Formula & Symmetry & Case & Theory & Electron affinity χ [eV] \\
\hline
BiSbTe$_3$ & P2$_1$/m & sheet, 2 layers & r2SCAN+rVV10 & 4.3 \\